Ca_Ga substitutional defect near the Si3N4/GaN interface, polar-face model, at a depth of 3.0 Å in GaN, measured from interface 1 between its Ga face (0001) and Si3N4
functional: r2SCAN meta-GGA
remark: one site in one model; shallow levels aren't counted
thermodynamically stable charge state for all Fermi levels in the GaN gap: -1 e